Simulation summary

## Ga$_{3}$N$_{2}$P (space group C2, monoclinic), (100) surface plane, 15.2 Å thick film
PET-MAD-S 1.6 (machine-learned potential) results
E$_{surf}$: 0.92 J/m2

## ZnPdRhY (space group F$\bar{4}$3m, cubic), (110) surface plane, 4.5 Å thick film
r2SCAN results
density of states within about 0.2 eV of the Fermi energy: 0.409 states/eV per atom

## FePt8 (space group I4/mmm), (110) surface, 11.7 Å film
HSE06 results
remark: doubtful: it includes the strain energy of another functional's geometry
E$_{surf}$: 1.97 J/m2

## RbZnI3 (space group C2/m)
HISS results
theoretical largest energy gap near the Fermi level: 4.548 eV
theoretical highest occupied to lowest unoccupied eigenvalue gap: 4.548 eV

## CaGe2O5 (space group P-1), W substituting for Ca, 1 in 4
r2SCAN results
unit-cell parameter a: 5.406 Å
unit cell dimension b: 5.606 Å
unit-cell parameter c: 6.943 Å
volumetric strain based on volume per atom: 1.145 %

## Ga$_{4}$PtRh (space group P4/mmm, tetragonal), substitutional Zn on the Ga site (Zn$_{Ga}$), 1/16 substitution
PBEsol results
density of states within about 0.4 eV of the Fermi energy: 0.434 states/eV per atom

## AlCuRu$_{4}$Mo$_{2}$ (space group R$\bar{3}$m, rhombohedral), (11$\bar{2}$0) surface plane, 8.5 Å thick film
PBEsol results
E$_{surf}$: 2.77 J/m2

## In8Te2Se3S3 (space group Pm), neutral Se-on-S antisite (site 2 of 3), 32-atom cell
evGW0@r2SCAN results
theoretical largest energy gap near the Fermi level: 1.336 eV
theoretical highest occupied to lowest unoccupied eigenvalue gap: 1.336 eV

## VCsP$_{2}$S$_{7}$ (space group C2, monoclinic)
HSE06 results
theoretical VBM–CBM gap: 2.37 eV

## V$_{2}$Ti$_{2}$C$_{3}$N (space group R$\bar{3}$m, rhombohedral), neutral vacant vanadium site (Va$_{V}$), 32-site supercell, all Δμ = 0 relative to the elemental phases
r2SCAN results
ΔE$_{f}$: 5.37 eV

## zircon-type ScVO4 (space group I41/amd), W substituting for Sc, 1 in 6
r2SCAN results
remark: doubtful: the result may have an error that comes from the set-up or the analysis
mean distance between the dopant and its 8 nearest neighbours: 2.174 Å

## MnFe2ZnN (space group P4/mmm), neutral Mn-on-Zn antisite, 30-atom cell
PBEsol results
density of states within about 0.4 eV of the Fermi energy: 1.001 states/eV per atom
spin polarization near the Fermi level: -7.89 %
total spin magnetic moment of the cell: 28.24 Bohr magnetons
largest local magnetic moment (spin contribution): 3.604 Bohr magnetons

## CoZn$_{3}$Te$_{4}$O$_{12}$ (space group P$\bar{1}$, triclinic)
HSE06 results
calculated density: 6.487 g cm⁻³
mean nearest-neighbor separation: 1.935 Å
unit-cell parameter a: 5.396 Å
unit cell dimension b: 6.003 Å
unit-cell parameter c: 7.568 Å
average distance from Co to its 6 nearest neighbors: 2.172 Å

## LiO$_{8}$ (space group P$\bar{1}$, triclinic), substitutional Mg on the Li site (Mg$_{Li}$), 1/4 substitution
MACE-MPA-0 (machine-learned potential) results
remark: doubtful: it includes the strain energy of another functional's geometry
substitution energy E$_{sub}$: -0.93 eV

## TaB$_{2}$ (space group I4$_{1}$/amd, tetragonal)
AM05 results
remark: doubtful: it includes the strain energy of another functional's geometry
ΔH$_{f}$: -0.79 eV/atom
measured: TaB2 (P6/mmm): formation enthalpy -209.2 kJ/mol (298 K)

## CuHgInTe3 (space group Cm), neutral Cu interstitial, 36-atom cell, from the pure elements
PET-OMAD-S (machine-learned potential) results
ΔE$_{f}$: 0.86 eV

## BaTi4O6 (space group P4/mmm), neutral Ti vacancy (5-fold site), 33-atom cell
r2SCAN results
average outward relaxation of the first-neighbor shell around the defect: 0.190 Å
maximum host-atom displacement: 0.297 Å

## NiRhNb (space group Amm2, orthorhombic), (100) surface plane, 13.5 Å thick film
r2SCAN+rVV10 results
work function φ: 4.58 eV

## In$_{4}$AgZr$_{5}$ (space group P4/mmm, tetragonal), (110) surface plane, 8.8 Å thick film
r2SCAN results
E$_{surf}$: 1.41 J/m2

## RhIr$_{3}$, (0001)-oriented film, ~11 Å thick, outermost Ir replaced by Co
LDA results
net spin moment: 0.65 μB per atom

## Cr$_{2}$PdTe$_{4}$ (space group I4$_{1}$/amd, tetragonal), substitutional Pb on the Cr site (Pb$_{Cr}$), 1/8 substitution
LDA results
density of states within about 0.4 eV of the Fermi energy: 0.522 states/eV per atom
spin polarization near the Fermi level: 19.67 %
total spin magnetic moment of the cell: 17.03 Bohr magnetons
largest local magnetic moment (spin contribution): 2.985 Bohr magnetons

## IrGe2 (space group Fm-3m)
v2-sregTM results
density of states within about 0.2 eV of the Fermi energy: 0.419 states/eV per atom
Fermi velocity averaged over the Fermi surface: 7.099 10⁵ m/s

## Na$_{8}$Rb$_{2}$Cs$_{2}$As$_{3}$P (space group Fmm2, orthorhombic)
PBEsol results
E$_{mix}$ (ref. CsRbNa$_{4}$As$_{2}$ and CsRbNa$_{4}$P$_{2}$, both Pmm2): 0.277 meV/atom

## Mg$_{2}$Si$_{2}$P$_{3}$As (space group C2, monoclinic), substitutional S on the P site (S$_{P}$) (site 1 of 2), 16.7% S doping
PBEsol+D3(BJ) results
theoretical largest energy gap near the Fermi level: 0.963 eV
theoretical highest occupied to lowest unoccupied eigenvalue gap: 0.000 eV

## SrB$_{2}$S$_{4}$ (space group R$\bar{3}$, rhombohedral), substitutional P on the S site (P$_{S}$) (2-fold site), 1/24 substitution
PBEsol results
theoretical largest energy gap near the Fermi level: 1.608 eV
theoretical highest occupied to lowest unoccupied eigenvalue gap: 0.332 eV

## HMnCl$_{3}$ (space group P$\bar{1}$, triclinic), neutral vacant Mn site (Vac$_{Mn}$), 30-site supercell
r2SCAN+rVV10 results
remark: not the ground state
average outward relaxation of the first-neighbor shell around the defect: 0.103 Å
maximum host-atom displacement: 1.147 Å

## NiCo$_{3}$Mn$_{4}$ (space group P4/mmm, tetragonal), neutral antisite Co on the Mn sublattice (Co$_{Mn}$) (next to 4 Co and 4 Ni), 32-site supercell, all Δμ = 0 relative to the elemental phases
PBEsol results
ΔE$_{f}$: 0.40 eV

## W$_{2}$NbTaS$_{8}$ (space group P$\bar{6}$m2, hexagonal)
optB86b-vdW results
density of states within about 0.4 eV of the Fermi energy: 0.357 states/eV per atom

## U$_{2}$N$_{3}$ (space group P$\bar{3}$m1, trigonal), (0001) surface plane, 5.7 Å thick film
r2SCAN results
E$_{surf}$: 1.26 J/m2

## SrNi4In2 (space group I4/mcm), (100) surface, 7.8 Å film
PBEsol results
density of states within about 0.2 eV of the Fermi energy: 0.912 states/eV per atom

## In$_{3}$CuLa (space group I4mm, tetragonal), (100) surface plane, 4.5 Å thick film
r2SCAN results
remark: doubtful
density of states within about 0.2 eV of the Fermi energy: 0.585 states/eV per atom

## RbLi2F3 (space group Immm)
r2SCAN+SOC results
volume: 12.1 A^3/atom